* In-Ga-Zn oxide (amorphous, 4:1:1 metal atomic ratio), O atom (bonded to 3 In; 2.99 Å from the defect) at an O vacancy with one H 3.5 Å away (charge -1; as H on metal; the missing O was bonded to 2 In and 1 Ga; the metals nearest to the vacant site are In at 1.7 Å, In at 1.8 Å, In at 2.1 Å, In at 3.0 Å and In at 3.6 Å): r2SCAN (remark: such values missed their lab check; a learned potential made the glass; it may ionize in a larger cell; metals trap two of the electrons, and in HSE06 such forms are almost never as stable as charge +1) nuclear quadrupole coupling constant C_Q of ¹⁷O 5.58 MHz, quadrupole asymmetry parameter η 0.50
* In-Ga-Zn oxide (amorphous, 1:1:2 metal atomic ratio), Ga atom (with a share of the trapped electrons; neighbours O at 1.88, 1.91 and 1.92 Å; nearest metal Zn at 2.58 Å; 1.63 Å from the defect) at an O vacancy with one H 2.2 Å away (charge -1; as H on metal; the missing O was bonded to 2 Ga and 1 Zn; the metals nearest to the vacant site are Ga at 1.6 Å, Zn at 1.7 Å, Ga at 2.7 Å, Zn at 3.1 Å and Zn at 3.2 Å): HSE06 on r2SCAN geometries (remark: such values missed their lab check; a learned potential made the glass; metals trap two of the electrons, and in HSE06 such forms are almost never as stable as charge +1; includes a lasting rearrangement of the glass) quadrupole interaction constant C_Q of the ⁷¹Ga nucleus -20.9 MHz, quadrupole asymmetry parameter η 0.51
* CdI2-type HfS₂, hafnium-site gold (Au_Hf), growth conditions chosen to minimise the dopant's formation energy, chemical potentials of -0.03 eV (Au) and -5.1 eV (Hf) referenced to the elements: r2SCAN+rVV10 with HSE06 band edges (remark: a lower state may be missing; not checked against measurements) defect formation energy at the valence band maximum (q = -3) 5.57 eV
* baddeleyite-type HfO₂, complex formed by oxygen-site fluorine and hafnium-site niobium (F_O–Nb_Hf), lowest-energy configuration for each charge state: DD-r2SCAN (remark: the pair may not be bound; its two charges lie on unlike sites or axes; not checked against measurements) ε(2+/+) − E_v 3.76 eV, pressure derivative of the (+2/+1) level position above the valence-band maximum 16 meV/GPa, pressure coefficient of E_C − ε(+2/+1) -8 meV/GPa
* CO₂ adsorbed on Ir(211) with an O precoverage of 9.1 nm⁻², A = 1.09 nm²: RPBE//rev-vdW-DF2 (remark: the same calculation in rev-vdW-DF2 missed its lab check on clean surfaces; the layer has a lower arrangement that the search missed; the search may have missed a lower arrangement of the layer) energy of adsorption (negative = exothermic) 0.12 eV
* gaseous BaF, name: barium monofluoride: binary-encounter-Bethe (BEB) theory on G0W0 levels//ωB97X-D3(BJ) (remark: not checked against measurements; too low, as an outer core shell is left out) ionization rate constant K_iz for Maxwellian electrons at T_e = 2 eV 6.4e-15 m³/s, ionization rate constant K_iz for Maxwellian electrons at T_e = 3 eV 1.8e-14 m³/s, ionization rate constant K_iz for Maxwellian electrons at T_e = 5 eV 4.7e-14 m³/s, ionization rate constant K_iz for Maxwellian electrons at T_e = 10 eV 1.1e-13 m³/s
* bare Cu(111), C atom (bonded to 3 H and C; one of 4 alike) of intact adsorbed Zr(NEtMe)4, coverage 0.67 per nm²: PBEsol ΔSCF on r2SCAN+rVV10 geometries (remark: not checked against measurements; the hole is probably overscreened in this small cell; a charge-transfer final state, so the main line may lie higher) core-level C 1s binding-energy shift (relative to C bonded to 3 H and C in gaseous Zr(NEtMe)4, after adding the adsorbate-free surface's work function) 0.44 eV
* HF-covered Si(111)-(2×2) adatom–rest-atom reconstruction (2.0 HF per nm², starting from the bare surface), reaction HF(g) → HF(surface, split or whole), cell area 1.53 nm²: HSE06//r2SCAN+rVV10 (remark: r2SCAN+rVV10 missed its lab check on metals; a rebuilt layer, which a real surface needn't reach) average reaction energy from zero to this coverage -3.19 eV, average reaction energy from 0.7 per nm² to this coverage -3.21 eV
* MIM structure with a monoclinic HfO₂(010) dielectric and TiN(001) electrodes, O atom (bonded to 4 Hf at 2.09 to 2.48 Å; 2.5 Å from the defect's centre; 4.2 Å into the monoclinic HfO2(010) from the electrode's outer plane) at an O vacancy (4.4 Å into the monoclinic HfO2(010) from the electrode's outer plane) in a stack: PBEsol ΔSCF on r2SCAN geometries (remark: atoms' shifts narrowly missed their lab check; one small model of the interface; the stack has a lower, rebuilt form; the oxide's binding energies are probably too high) O 1s BE (vs. E_F, calibrated to one measured line) 531.60 eV
* Rh (Fm3̄m), calcium diffusion via vacancies, Rh-site substitutional–vacancy pair, vacancy also on the Rh site: r2SCAN (remark: not checked against measurements) migration barrier in all three dimensions 1.80 eV, energy of the highest solute–vacancy exchange transition state above the lowest-energy solute–vacancy pair 0.33 eV, E_b(solute–vacancy), with E_b > 0 for attraction 0.47 eV
* quartz (SiO₂) (P3₂21), complex formed by silicon-site germanium and silicon-site magnesium (Ge_Si–Mg_Si), charge -1, spin 1/2, about C1 symmetry, nucleus: Ge with 4 O at 1.73 to 1.74 Å, part of the defect, 1.74 Å from the atom with the most spin: HSE06 (remark: HSE06, which gave the structure, may spread the hole too far; the isotropic part lacks core polarization) ⁷³Ge A-tensor principal component with the smallest absolute value 16.4 MHz, intermediate-magnitude principal value of the ⁷³Ge hyperfine tensor 17.3 MHz, principal ⁷³Ge HFCC of greatest magnitude 17.6 MHz
* the aqueous equilibrium [Pb(C2H3N3)(H2O)5]²⁺ + C2H3N3 ⇌ [Pb(C2H3N3)2(H2O)3]²⁺ + 2 H2O, ligand, in any protonation state: 1,2,4-triazole: PBE0-D3(BJ)/SMD//B3LYP-D4 with no outer waters (remark: the same calculation in ωB97M-V/SMD missed its lab check; the method's mean absolute error on like measurements is 10.0 log units) binding constant expressed as log10 K at 25 °C 0.4
* β-Ga₂O₃, complex formed by gallium-site iron and gallium-site zinc (Fe_Ga–Zn_Ga), charge +2, spin 3, on the Ga site with 4 O at a mean 1.84 Å and the Ga site with 6 O at a mean 2.00 Å, about C1 symmetry, nucleus: O with 3 Ga at 1.87 to 2.04 Å, 5.77 Å from the atom with the most spin: r2SCAN on HSE06 geometries (remark: the ground state is unsure; in a test radical the isotropic part was over 25% off the all-electron value) isotropic hyperfine interaction with the oxygen-17 nucleus -12.1 MHz, ¹⁷O dipolar hyperfine coupling T (A∥ = a_iso + 2T) -8.42 MHz
* TiSi₂ (Cmcm), dissolved Rh, chemical potentials bounded by the elemental phases or spontaneous vacancy formation, competing compounds not considered: r2SCAN (remark: this method missed its lab check) Q (V_Ti mechanism, equilibrium, Ti-rich, from the most stable site) 9.93 eV, activation energy for Si-vacancy-mediated diffusion at equilibrium under Ti-rich conditions, referenced to the most stable site 1.39 eV, activation energy for Ti-vacancy-mediated diffusion at equilibrium under Si-rich conditions, referenced to the most stable site 6.40 eV, Q (V_Si mechanism, equilibrium, Si-rich, from the most stable site) 2.09 eV
* InGaZnO4 (R3m) with Sr on 11.1% of the Zn sites (1.4×10²¹ cm⁻³), crystal with Ga and Zn in separate layers, periodic array of neutral dopants, at the undoped r2SCAN lattice, no spin-orbit coupling: HSE06 on r2SCAN geometries (remark: this method missed its lab check) calculated bandgap shift upon doping, measured between the host-like band edges 0.144 eV
* reaction H2* → 2 H* on Co/Si-terminated CoSi(100) precovered with 13.7 Si per nm², A = 1.17 nm²: RPBE//rev-vdW-DF2 forward activation barrier from the adsorbed reactant 0.73 eV, E_a of the reverse step, with the products adsorbed apart as the reference 1.70 eV, E_TS relative to the gas-phase reactant 0.75 eV
* 4H-SiC, complex formed by antisite silicon on the carbon sublattice and silicon-site titanium (Si_C–Ti_Si), 4H polytype, charge -1, spin 1/2, on the quasi-cubic site of C and the quasi-cubic site of Si, about Cs symmetry, nucleus: Si with 3 C at 1.88 to 1.89 Å and 1 Si at 2.17 Å, 3.82 Å from the atom with the most spin, mean of 2 alike: PBEsol on HSE06 geometries spin-up minus spin-down electron count in the atom's Voronoi cell 0.008 electrons
* β-Si₃N₄(0001) functionalized with 6.0 NH₂ and 6.0 NH per square nanometer, reaction N-SiH(NH2)2* + NH3 → N-Si(NH2)3* + H2 (co-reactant's ligand exchange; following N-H* + SiH2Cl2 → N-SiH2Cl* + HCl and then N-SiH2Cl* + NH3 → N-SiH2(NH2)* + HCl and then N-SiH2(NH2)* + NH3 → N-SiH(NH2)2* + H2; the grafted Si is bonded to one NH of the surface), simulation cell of area 1.50 nm²: HSE06-D3(BJ)//r2SCAN+rVV10 with a ωB97M-V cluster correction (remark: r2SCAN+rVV10 missed its lab check on barriers; a higher saddle may lie on the way) E_a (from the adsorbed state) 1.66 eV, ΔE‡ relative to separated reactants 1.31 eV, reverse activation energy relative to the adsorbed products 1.87 eV
* F-substituted (2.0 N per nm², 3 F per N removed) GaN(101̄0) with one F atop each top Ga and one H atop each top N, reaction N(surface) + 3/2 F2(g) → 3 F(surface) + 1/2 N2(g), cell area 0.99 nm²: RPBE//r2SCAN+rVV10 (remark: not checked against measurements; a rebuilt layer, which a real surface needn't reach) average reaction energy from zero to this coverage -7.91 eV
* Si₀.₅Ge₀.₅(100)-(2×1) with the dangling bond of every dimer atom saturated by one Cl, O atom (bonded to Si and Ge of the surface) of reacted RuO4 (split into O2Ru (on Ge and Si), O (on Ge and Si) and O (on Si)), at a coverage of 0.82/nm²: PBEsol ΔSCF on r2SCAN+rVV10 geometries (remark: its lab check passed, but had no case like this; one random arrangement of the alloy; other products may be lower) O 1s core-level binding energy (CLBE, from the surface's pre-adsorption vacuum level, aligned to one measured peak) 536.55 eV
* oxygen interstitial close to the amorphous Al₂O₃/amorphous In₃GaZn₂O₈ interface, in a-In₃GaZn₂O₈ 7.3 Å from interface 2, nearest neighbours 1 In + 1 O + 1 Zn when q = +2, 2 In + 2 Zn when q = -2: HSE06 (remark: one site in one model; not converged with the cell's size; this method missed its lab check; includes rebonding) 1D configuration coordinate offset ΔQ, charge states +2/0 11.8 amu^½ Å
* hafnon (HfSiO₄), oxygen-site nitrogen (N_O), spin state with total moment 1 μB for defect charge 0 and 0 μB for defect charge -1: DD-r2SCAN ε(0/−) − E_v 3.48 eV, E_c − ε(0/−) 5.11 eV
* the reaction N2H4* → 2 NH2* on Ru(10-15) precovered with 1.8 (Cp) per nm², 1.69 nm² cell: r2SCAN+rVV10//rev-vdW-DF2 (remark: the same calculation in rev-vdW-DF2 missed its lab check on clean surfaces' barriers; any barrier to entering the layer is left out) E_TS relative to the gas-phase reactant -1.61 eV
* a shorted capacitor of polar (Pca21) ZrO2 (001) between W(110) electrodes, 8 cation planes thick, bcc W strained to fit the film, abrupt single-domain model, polarization counted from cubic fluorite, with 1/2 O removed and 1/2 N added for each outermost cation at its top interface, polarized toward the top interface: r2SCAN+rVV10 (remark: not checked against measurements) out-of-plane polarization P_z of the film's central structure, evaluated at zero field with cubic fluorite as the reference 51.0 μC/cm², electric displacement field (D) at the film midplane 50.5 μC/cm², out-of-plane strain at the film centre with respect to bulk constrained to the same in-plane lattice 0.0 %, average out-of-plane polar cation–anion displacement in the bulk 0.29 angstrom